{"formula": "Ti(0001) on KBr(110) (rock salt structure)", "xc": "r2SCAN+rVV10", "remark": "this method failed a lab check: a work of adhesion's change between two substrates", "interfacial work of separation [J m⁻²]": 0.69, "W_adh (upper limit 2 × metal surface energy) [J m⁻²]": 0.69, "contact angle (CA) [deg]": 135}
{"formula": "Ibam Ti6Ge5(011) on Pm-3m NiAl(110)", "xc": "r2SCAN+rVV10", "interfacial work of separation [J m⁻²]": 2.91, "shortest distance across the interface [Å]": 2.30, "contact potential Vc [eV]": -1.11}
{"formula": "interstitial fluorine at the interface between C49-TiSi2(010) and Si(001)", "case": "1.69×10¹⁴ cm⁻²", "xc": "HSE06", "remark": "another sort of site lies lower; this method puts another site lower; a lone dopant may differ; an idealized interface; the same calculation in r2SCAN failed its lab check", "electron barrier change due to interface doping, ΦBn(doped) − ΦBn(clean) [eV]": 0.07}
{"formula": "PdTe2 on 3C-SiC(001)", "xc": "r2SCAN with HSE06 band edges", "remark": "this method failed its lab check", "Ec − EF at the interface [eV]": 0.19, "EF − Ev at the interface [eV]": 2.03}
{"formula": "crystalline Hf3W on amorphous Al2O3 with 4.5 O/nm² between them", "xc": "r2SCAN with HSE06 band edges", "remark": "a learned potential made the glass; doubtful", "EF − Ev at the interface [eV]": 5.28}
{"formula": "C15 YNi2 (110) on a cubic InP (110) substrate", "xc": "r2SCAN+rVV10", "remark": "this method failed a lab check: work of separation", "interfacial work of separation [J m⁻²]": 3.16}
{"formula": "Ti3Pt5 on Si(001)", "xc": "r²SCAN", "interfacial energy σ [J m⁻²]": 0.60}
{"formula": "phosphorus substituting for arsenic at the Pd(001)/GaAs(001) interface", "case": "1.56×10¹⁴ cm⁻²", "xc": "HSE06", "remark": "an idealized interface; the same calculation in r2SCAN failed its lab check on Si and Ge", "segregation energy from bulk GaAs [eV]": -0.03}
{"formula": "tetragonal NbPd3 (101) on a hexagonal GaS (0001) substrate", "xc": "r2SCAN+rVV10", "shortest distance across the interface [Å]": 2.38, "interface dipole barrier [eV]": -1.44}
{"formula": "P4mm BaTiO3(110) on P21/c La2Si2O7(011)", "xc": "r2SCAN+rVV10", "interfacial work of separation [J m⁻²]": 1.09, "shortest distance across the interface [Å]": 2.31, "interface dipole barrier [eV]": 1.68}
{"formula": "P-3m1 La2O3(01-11), distorted by relaxation, on Pm-3m FeCo(110)", "xc": "r2SCAN+rVV10", "remark": "this method missed its lab check", "bulk static dielectric constant of the film material along the film normal": 24.1, "optical dielectric constant of the film's bulk crystal along the film normal": 4.51}
{"formula": "cubic ZnS (100)/monoclinic AlGa3N4 (010) [wurtzite (11-20)] junction", "xc": "r2SCAN+rVV10 with HSE06 band edges", "barrier height for holes going from ZnS to AlGa3N4 [eV]": -0.19, "barrier height for electrons going from AlGa3N4 to ZnS [eV]": -0.52}
{"formula": "a-Ga0.8La0.2O1.5/4H-SiC heterojunction", "xc": "dielectric-dependent PBE0", "remark": "a learned potential made the glass", "theoretical insulator band gap [eV]": 5.055}
{"formula": "film of monoclinic Ta2Te3 (20-1) on orthorhombic SrCO3 (101)", "xc": "r2SCAN+rVV10 with HSE06 band edges", "remark": "this method failed a lab check: a barrier's change between two metals on one substrate", "Ec − EF at the interface [eV]": 4.22, "EF − Ev at the interface [eV]": 2.18}
{"formula": "Pm-3m CuAu3(110) on Fm-3m Na2S(111)", "xc": "r2SCAN+rVV10", "shortest distance across the interface [Å]": 2.42, "interface dipole barrier [eV]": 2.59}
{"formula": "Ta2Si contact to GaAs (001)", "xc": "r2SCAN with HSE06 band edges", "remark": "this method failed its lab check", "Ec − EF at the interface [eV]": 0.48, "EF − Ev at the interface [eV]": 0.74}
{"formula": "bcc Na (100) on a rhombohedral CuGaO2 (01-12) substrate", "xc": "r2SCAN+rVV10", "shortest distance across the interface [Å]": 2.36, "interface dipole barrier [eV]": -1.02}
{"formula": "hexagonal Zn (0001) on a cubic Ag2O (110) substrate", "xc": "r2SCAN+rVV10", "remark": "this method failed a lab check: work of separation", "interfacial work of separation [J m⁻²]": 1.66}
{"formula": "crystalline ScTiN2 in contact with a-Al2O3, with 2 O/nm² at the interface", "xc": "r2SCAN with HSE06 band edges", "remark": "a learned potential made the glass; doubtful", "EF − Ev at the interface [eV]": 4.041}
{"formula": "ML h-BN/Cd (10-10) interface", "xc": "r2SCAN+rVV10", "change in vacuum level upon adsorption of the 2D material [eV]": -0.504}
{"formula": "P63/mmc Mg(0001) on F-43m BAs(110)", "xc": "r2SCAN+rVV10", "remark": "this method failed a lab check: work of separation", "interfacial work of separation [J m⁻²]": 1.67}
{"formula": "Pnma GeSe(100) on R-3m SrZrN2(10-14)", "xc": "r2SCAN+rVV10 with HSE06 band edges", "barrier height for holes going from GeSe to SrZrN2 [eV]": 0.14, "barrier height for electrons going from SrZrN2 to GeSe [eV]": 0.33}
{"formula": "a-Al0.6Si0.4O0.68N0.68/4H-SiC heterojunction", "xc": "r2SCAN with hybrid band edges", "remark": "a learned potential made the glass; this method failed a lab check: barrier for electrons", "conduction band offset (CBO, barrier for electrons) [eV]": 1.428}
{"formula": "rhombohedral GeSb2Te4 (0001)/rhombohedral YOF (0001) junction", "xc": "r2SCAN+rVV10 with HSE06 band edges", "barrier height for holes going from GeSb2Te4 to YOF [eV]": 2.73}